Calculated properties

Calculations on an extra Ru atom in amorphous CaMgSi2O6 (charge +2, mean over cells) with r2SCAN meta-GGA (remark: a learned potential made the glass) yield a Bader charge of Ru (at the transition state of migration) of 1.08 e, a net spin moment (at the transition state of migration) of 1 μB, a distance from Ru to its nearest atom (at the transition state of migration) of 2.04 Å and a strain energy of the glass (at the transition state of migration) of 3.00 eV. Calculations on interstitial H in amorphous In-Ga-Sn-Zn oxide (In:Ga:Sn:Zn = 2:1:1:2) (mean over O sites bonded to 2 In + 1 Ga + 1 Zn) with r2SCAN meta-GGA (remark: a learned potential made the glass; not checked against measurements) yield an energy relative to the average O site (charge +1) of 0.03 eV. With r2SCAN on HSE06 geometries, we obtain for a complex of a substitutional Ba impurity at the Hf site and a vacancy on the O sublattice (Ba(Hf)–V(O)) in monoclinic hafnium oxide (charge +1, spin 1/2, on the O site with 3 Hf at a mean 2.08 Å, about C1 symmetry, nucleus: O with 2 Hf at 2.07 to 2.25 Å, 1 O at 2.31 Å and 1 Ba at 2.42 Å, with the most spin) (remark: this charge is never the stable one; in a test radical the isotropic part was over 25% off the all-electron value) an isotropic ¹⁷O hyperfine coupling a of -90.0 MHz and an axial ¹⁷O hyperfine coupling b (A∥ = a + 2b) of -97.8 MHz. Calculations on a slab model of the orthorhombic Pca21 Hf₀.₅Zr₀.₅O₂ (001) surface (free-standing, 6 cation layers) (polar axis ∥ c, Hf–Zr alternating planes, 1×2 cell, 2(OH⁻ on +P face + H⁺ on −P face), 1 Ca on Hf and 1 V_O per 53 Å² cell, dopants at the −P surface, in its outermost cation layer) with LDA on r2SCAN+rVV10 geometries (remark: not checked against measurements) yield a solution energy (taking up rock-salt CaO and giving off monoclinic HfO2) of -1.068 eV per Ca. Calculations on diffusion of the Sc(Ga)-V(Ga) complex in gallium arsenide (path: the lowest for long-range travel, charge -3) with HSE06 hybrid DFT yield a migration barrier of 2.06 eV. With r2SCAN molecular dynamics, we obtain for the recoil ejection of H from the surface of H-terminated Si(100)-(2×1) (one H per dimer atom) after addition of 1.7 HF per nm² (outermost H coordinated to 1 Si of the surface, kicked straight out along the normal, lateral cell area 1.18 nm², 0 K) (remark: this method missed its lab check on differences between elements' cohesive energies) a threshold recoil energy of 3.60 eV and a ratio of the threshold recoil energy to the frozen-atom removal energy of 1.03. Calculations on the aqueous-phase oxidation of the Si-H bond of an edge Si(OH)-H unit of a Si₁₀ cage cut from crystalline silicon and terminated with H, as on Si(100), by HF-containing H₂O₂ (nonconcerted oxidation, 3 additional explicit H₂O, 1 M preformed etchant complex) with PBE0-D3(BJ)/SMD//B3LYP-D4 (remark: this method missed its lab check) yield a Gibbs energy barrier at 25 °C (largest rise from the reactants or any minimum reached first) of 86.2 kJ/mol and a log10 of the Eyring rate per bond in s⁻¹ (25 °C, 1 mol/L of preassociated etchant) of -2.3. With r2SCAN meta-GGA, we obtain for interstitial molecular O₂ in amorphous gallium zinc oxide (Ga:Zn = 1:1) (adjacent to a void, where the 0 charge state is a spin-triplet O₂ molecule with one O coordinated to Zn at 2.33 Å and the other to no cation, E_F at the conduction band edge, with respect to gaseous O₂) (remark: a learned potential made the glass; not checked against measurements, and a related check on crystals missed; without dispersion; one site in one model; includes a lasting rearrangement of the glass) a formation energy (charge -2) of -1.32 eV. With r2SCAN+rVV10, we obtain for one He atom in glassy MgAl₂O₄ (at one cell's bottleneck, in a ring of 3 Al, 1 Mg and 4 O atoms, centred 1.68 Å from the nearest atom of the undisturbed glass, closest contact He to Al 1.93 Å, at the transition state) (remark: a learned potential made the glass) a Bader charge of He of -0.06 e, a largest displacement of an atom of the glass of 0.32 Å and a strain energy of the glass of 0.30 eV. Calculations on a suspended (112̄0)-oriented film, 1.43 nm in thickness, of Al₃Cu₂ (P3̄m1, trigonal) (conduction along [0001] at 300 K, 7 atomic planes thick) with RPBE on rescaled r2SCAN geometries (remark: not checked against measurements) yield a ballistic conductance per width (Fermi level shifted by -0.2 eV) of 9.82 G₀/nm, a ballistic conductance per width (Fermi level shifted by -0.1 eV) of 9.82 G₀/nm, a ballistic conductance per width (Fermi level shifted by +0.1 eV) of 9.35 G₀/nm and a ballistic conductance per width (Fermi level shifted by +0.2 eV) of 9.38 G₀/nm. Calculations on Rh(100) with adsorbed BH₃ with detailed balance with unit sticking on optB88-vdW//rev-vdW-DF2 (remark: the same calculation in rev-vdW-DF2 missed its lab check on binding energies) yield a log10 of the desorption rate constant in s⁻¹ (200 °C) of -11.7, a log10 of the desorption rate constant in s⁻¹ (300 °C) of -6.9 and a log10 of the desorption rate constant in s⁻¹ (400 °C) of -3.5. With HSE06 hybrid DFT, we obtain for interstitial H near the interface between nitrided SiO₂ and the polar faces of 4H-SiC (0.3 Å into the amorphous SiO2 from interface 2, the C face, (000-1), of 4H-SiC against nitrided SiO2, bonded to 1 N at charge +1, bonded to 1 C at charge -1, Fermi level at the VBM of 4H-SiC, against H2 molecules) (remark: one site in one model; not checked against measurements) a formation energy (charge +1) of -1.54 eV. With optB88-vdW//rev-vdW-DF2, we obtain for SiF* on Si-terminated ZrSi₂(021) (c < a < b) (remark: the same calculation in rev-vdW-DF2 missed its lab check) a formation energy (against HF(g), SiH4(g) and H2(g)) of -1.85 eV. With TASK on r2SCAN+rVV10 geometries, we obtain for a shorted capacitor of wurtzite Al₀.₆₇Sc₀.₃₃N (0001) between a platinum (111) bottom electrode and a palladium (111) top electrode (8 cation planes thick, ordered alloy with zigzag chains of the rarer cation, fcc Pt and fcc Pd strained to fit the film, abrupt single-domain model, polarized away from the top interface) (remark: the same calculation in HSE06 missed its lab check) an electron barrier (interface that the polarization points away from) of 2.55 eV, an electron barrier (interface that the polarization points toward) of 2.66 eV, a hole barrier (interface that the polarization points away from) of 1.39 eV and a hole barrier (interface that the polarization points toward) of 1.28 eV. With HSE06 ΔSCF on r2SCAN geometries, we obtain for an O atom (of a hydroxyl; neighbours In at 2.16 Å (which has 6 O), In at 2.22 Å (5 O), Zn at 2.28 Å (5 O); H at 0.964 Å; 0.96 Å from the defect) at interstitial H (charge +1; as a hydroxyl; nearest metals In at 2.7 Å, In at 2.8 Å, Zn at 2.8 Å, Zn at 2.8 Å and Ga at 3.1 Å) in amorphous mixed oxide of indium, gallium and zinc in the atomic proportions 2:1:3 (remark: a learned potential made the glass; includes a lasting rearrangement of the glass; without the cell's charged background, about 0.2 eV higher per unit of positive charge) a core-level O 1s binding-energy shift (relative to its element's mean in the defect-free film) of 1.28 eV. With HSE06 (partly with r2SCAN force constants) + T-matrix and Boltzmann transport, we obtain for Cu on Mg's site in MgO (Fm-3m) (neutral, 1 unpaired electron, 1e20 defects/cm³) (remark: the same calculation in r2SCAN missed its lab check; leaves out scattering by the defect's spin or reorientation; from a small supercell, whose images affect the defect strongly) a lattice thermal conductivity at 300 K (free paths limited by boundaries to 20 nm) of 17.4 W/(m K), a lattice thermal conductivity at 300 K (free paths limited by boundaries to 100 nm) of 26.5 W/(m K) and a lattice thermal conductivity at 300 K (free paths limited by boundaries to 1000 nm) of 34.1 W/(m K). Calculations on the etch step (*N)2(*NH)SiCl + HF(g) → (*N)2SiClF + *NH2 (HF breaking the Si-N back bond (to *NH)) on β-Si₃N₄(0001) (Cl: 6.0 nm⁻², NH: 6.0 nm⁻²) (1.50 nm² surface cell) with HSE06-D3(BJ)//r2SCAN+rVV10 (remark: one edge is a state of the slab's back) yield a calculated gap of the thin slab with its surface states (before the step) of 4.97 eV, a highest occupied level of the slab (before the step, relative to vacuum) of -7.06 eV and a lowest unoccupied level of the slab (before the step, relative to vacuum) of -2.09 eV. Calculations on an isolated P adatom on Au(100) with r2SCAN+rVV10 (remark: this method missed its lab check on barriers) yield a hopping diffusion barrier in the easiest direction of 0.957 eV. With LAK on r2SCAN geometries, we obtain for an O atom (bonded to 2 In and 2 Zn; 3.39 Å from the defect) at an O vacancy with one H 2.5 Å away (charge -1; as H on metal; the missing O was bonded to 3 In and 1 Zn; the metals nearest to the vacant site are In at 1.6 Å, In at 1.8 Å, Zn at 2.7 Å, In at 2.7 Å and In at 3.3 Å) in amorphous mixed oxide of indium, gallium and zinc in the atomic proportions 5:1:3 (remark: such values missed their lab check; a learned potential made the glass; metals trap two of the electrons, and in HSE06 such forms are almost never as stable as charge +1) a quadrupole coupling C_Q of ¹⁷O of -1.74 MHz. With harmonic transition-state theory on rev-vdW-DF2, we obtain for *OH → *H + *O on Ir(211), O precoverage 9.1 atoms/nm² (surface cell area 1.09 nm²) (remark: this method missed its lab check on clean surfaces' barriers; the layer rearranges into a higher form than its reference, and a lower one may exist; the layer has a lower arrangement that the search missed; the search may have missed a lower arrangement of the layer) a log10 of the forward rate constant in s⁻¹ (200 °C) of 1.2, a log10 of the forward rate constant in s⁻¹ (300 °C) of 3.2 and a log10 of the forward rate constant in s⁻¹ (400 °C) of 4.7. Calculations on Cu diffusion along the coincidence interface of Ru(0001) with two sheets of graphene (matched at 13:16 surface cells, rotated by 13.9°, graphene strained by -1% and -1%) with r2SCAN+rVV10 (remark: the same calculation in r2SCAN missed its lab check; an idealized interface) yield an energy of the substitutional Cu above the most stable state of Cu there of 0.00 eV and an energy of the pair of substitutional Cu and a vacancy on Ru sites above the most stable state of Cu there of 1.09 eV. With PBEsol ΔSCF on r2SCAN+rVV10 geometries, we obtain for a surface Al atom (bonded to 3 N, and to Cl of the adsorbate; 1.5 Å below the adsorbate-free surface's top heavy atom) beside reacted SiH2Cl2 (split into ClFH2Si (with F from the slab, with no bond to the surface) and Cl (on Al)) on AlN(10-10), with one F on each top Al and one H on each top N (coverage 1.08 per nm²) (remark: its lab check passed, but had no case like this; other products may be lower) a core-level Al 2p3/2 binding-energy shift (relative to the substrate's own line) of 0.34 eV. With HSE06+rVV10 on r2SCAN+rVV10 geometries, we obtain for single Nb atom on unsupported 1H-phase MoSe₂ monolayer with one substitutional O at an upper-face Se site (adatom arriving from the upper side, at its relaxed position, 81-atom periodic layer) a highest filled level relative to the vacuum (on the atom's side) of -4.60 eV and a lowest empty level relative to the vacuum (on the atom's side) of -3.80 eV. Calculations on gaseous C2F6 (name: hexafluoroethane) with binary-encounter-Bethe (BEB) theory on G0W0 levels//ωB97X-D3(BJ) (remark: not checked against measurements) yield an electron energy at the peak of the ionization cross section of 122 eV. With harmonic transition-state theory on optB88-vdW//rev-vdW-DF2, we obtain for the elementary step CH₂C* → CH₂* + C* on CoSi₂(110) with mixed Co/Si termination (remark: the same calculation in rev-vdW-DF2 missed its lab check on barriers) a log10 of the forward rate constant in s⁻¹ (200 °C) of -3.0, a log10 of the forward rate constant in s⁻¹ (300 °C) of -0.2, a log10 of the forward rate constant in s⁻¹ (400 °C) of 1.8 and a log10 of the backward rate constant in s⁻¹ (300 °C, per site at unit coverages) of 1.5. Calculations on adsorbed Si₃H₈ → adsorbed SiH₃SiH₂SiH₂ + adsorbed H on Ni/Si-terminated NiSi(111) bearing 1.9 acac ligands per nm² (1.54 nm² cell, acac: acetylacetonate) with rev-vdW-DF2 (remark: not checked against measurements; an adsorbed state may be short-lived) yield a reaction energy (each species adsorbed separately) of -1.14 eV. With rev-vdW-DF2, we obtain for the reaction Ru(dmbd)(CO)3* → Ru(CH3C(CH2)C(CH2)CH2)(CO)3* + H* on Ru(10-15) precovered with 11.8 H per nm² (1.69 nm² cell, dmbd: 2,3-dimethylbutadiene) a C-H distance in the transition state (breaking bond) of 1.56 Å, a magnitude of the transition state's imaginary frequency (rigid slab) of 963 cm-1, a net Bader charge on the adsorbate in the transition state of -1.27 e and a zero-point correction to the forward barrier of -0.17 eV. Calculations on a surface Al atom (bonded to 4 O, and to N of the adsorbate; 1.8 Å below the adsorbate-free surface's top heavy atom) beside intact adsorbed Hf(NEtMe)4 on amorphous Al₂O₃ with a surface OH density of 7.2 nm⁻² (0.45 nm⁻² coverage) with HSE06 ΔSCF on r2SCAN+rVV10 geometries (remark: its lab check passed, but had no case like this; one small patch, and a learned potential made the glass; the surface is metastable, as it has a lower form; its calibration, in a metal, may not carry over; at best metastable, as a reacted form is lower) yield a core-level Al 2p3/2 binding energy (from the vacuum level of the adsorbate-free surface, calibrated to one measured line) of 79.40 eV. Calculations on a vacancy on the O sublattice (V(O)) in alpha-beryllium oxide (spin-polarized, total moment 1 μB at charge state -1 and 0 μB at charge state -2) with DD-r2SCAN + one-dimensional multiphonon theory with HSE06 coupling (remark: one charge is never the lowest (negative U); a lower electronic state was found; such values missed their lab check badly, and real capture can be far faster) yield a direct multiphonon capture cross-section at 300 K (electron capture at charge -1) of 3.3e-18 cm². Calculations on Y diffusing by the vacancy mechanism in platinum dialuminide (Fm3̄m, cubic) (substitutional on the Al site, paired with an Al vacancy, chemical potentials limited by the elemental phases or spontaneous vacancy formation, competing compounds neglected) with r2SCAN meta-GGA (remark: this method missed its lab check; may not be converged with the cell's size; diffusion in real samples may be far faster) yield an activation energy of diffusion with equilibrium vacancies (Pt-rich) of 1.42 eV and an activation energy of diffusion with equilibrium vacancies (Al-rich) of 2.87 eV. With r2SCAN ΔSCF on r2SCAN+rVV10 geometries, we obtain for a surface In atom (bonded to 3 As, and to C of the adsorbate; 0.1 Å below the adsorbate-free surface's top heavy atom) beside the adsorbed product of the step InMe3 → InMe2* + Me* on bare (110) face of InAs (0.64 nm⁻² coverage) (remark: its lab check passed, but had no case like this; its calibration, in a metal, may not carry over; the product may have lower forms) a core-level In 3d5/2 binding energy (from the vacuum level of the adsorbate-free surface, calibrated to one measured line) of 448.68 eV. Calculations on Sb migration by the vacancy mechanism in NbN (P-6m2) (on Nb's site, paired with a vacancy of Nb) with optB86b-vdW on r2SCAN geometries (remark: not checked against measurements) yield a solute-vacancy binding energy (positive if they attract) of 0.29 eV.